DFT results

Crystal & System & Functional & Remark & Binding energy offset of the aluminum 2p3/2 photoemission peak from the substrate's own peak [eV] \\
\hline
amorphous Al$_{2}$O$_{3}$ surface at a coverage of 7.2 OH per nm² & surface Al atom (bonded to 5 O, and to I of the adsorbate; 2.0 Å below the adsorbate-free surface's top heavy atom) beside intact adsorbed HfI4, coverage 0.90 per nm² & HSE06 ΔSCF on r2SCAN+rVV10 geometries & its lab check passed, but had no case like this; one small patch, and a learned potential made the glass; the surface is metastable, as it has a lower form; a bond of the surface opens & 0.41 \\